| formula | space group | system | theory | remark | result |
|---|---|---|---|---|---|
| La2Pd6Al | R-3m | (10-11) surface, 9.6 Å film | HSE06 | - | density of states N(E) averaged over approximately EF ± 0.2 eV 0.274 states/eV per atom |
| trigonal BaMgO₂ | No. 152 | - | SevenNet-0 (machine-learned potential) | - | elastic stiffness coefficient c44 41.02 GPa; Hill-averaged Poisson ratio 0.287; polycrystalline longitudinal sound velocity 5.216 km/s; isotropic aggregate VS 2.850 km/s; Debye temperature from elastic wave velocities 363.2 K |
| Ba2Y2O5 | C2/m | (010) surface, 8.5 Å film | MACE-MPA-0+D3(BJ) (machine-learned potential) | - | specific surface energy 0.88 J/m2 |
| β-NiAl | - | Sn substituting for Ni (Sn_Ni), sublattice concentration 1/16 | r2SCAN | - | length of lattice vector a 2.900 Å; doped-site bond distance d_avg, averaged over the 8 nearest neighbours 2.683 Å; per-atom volume change ΔV/V0 3.902 % |
| tetragonal Nb₂PtPd₉ | No. 123 | - | PBEsol | - | density of states N(E) averaged over approximately EF ± 0.4 eV 0.514 states/eV per atom |
| monoclinic FePd₆Zn₅(1 0 0) surface | No. 12 | slab thickness = 6.5 Å | PBEsol | - | specific surface energy 1.44 J/m2 |
| cubic Zr₄Ru₇Si₆ | No. 229 | neutral Ru vacancy (V_Ru) (12-fold site), 34-atom supercell, referenced to the pure elements | r2SCAN | - | energy of formation 1.94 eV |
| trigonal Co₂AlSi₂ | No. 164 | Pt substituting for Al (Pt_Al), sublattice concentration 1/6 | PBEsol | - | ΔE_sub 1.64 eV |
| monoclinic Fe₃CoPd₄ | No. 12 | - | PBEsol | - | length of lattice vector a 8.326 Å; cell length b 3.751 Å; lattice parameter c 7.511 Å |
| orthorhombic Hf₃TaN₄ | No. 25 | neutral Ta vacancy (V_Ta), 32-atom supercell, referenced to the pure elements | PBEsol | - | energy of formation 2.47 eV |
| tetragonal Nb₅Mn₄Ru(1 1 0) surface | No. 123 | slab thickness = 4.3 Å | HISS | - | total magnetic moment per atom 0.67 μB per atom |
| α-As₂Se₃ | - | I substituting for Se (I_Se) (site 2 of 3), sublattice concentration 1/24 | PET-OMat-S (machine-learned potential) | doubtful: it includes the strain energy of another functional's geometry | ΔE_sub 0.44 eV |